Calculated properties

At the DFT-r2SCAN level, Ca3ScHf2As6 (space group C2/m) shows an average net Bader charge per Ca atom of 1.42 e, an average net Bader charge per Sc atom of 1.68 e, an average net Bader charge per Hf atom of 1.89 e and an average net Bader charge per As atom of -1.62 e.